Calculated properties

Crystal  Space group  Functional  Remark  E_form [eV/atom]
Be2Hg4TeSe5  Cm  LDA  doubtful: it includes the strain energy of another functional's geometry  -0.3
Li2CaSe2  P-3m1  GGA-PBEsol  -  -1.6
Cs2MgH4  I4/mmm  RPA@r2SCAN  -  -0.3
HgAl4As4Se  R3m  r²SCAN  -  -0.6
Cs2PdO2  Cmc21  r²SCAN  -  -1.0
HfV2WN4  Pmm2  r²SCAN  -  -1.1
Cs2PdSe2  Immm  GGA-PBEsol  -  -0.9
CaPdAs2O6  R3  WC  -  -1.2